Calculated properties

* RuSi2 (space group Fm-3m): AM05 E_form -0.3 eV/atom [experiment: RuSi2 (phase not stated): formation enthalpy = -16 kcal/mol (298 K)]
* RbIrS2 (space group R-3m): DFT-r2SCAN E_form -0.5 eV/atom
* Mg2NiAg (space group P4/mmm): BEEF-vdW E_form -0.2 eV/atom
* YCuAu2 intermetallic (space group P4/mmm): TM E_form -0.3 eV/atom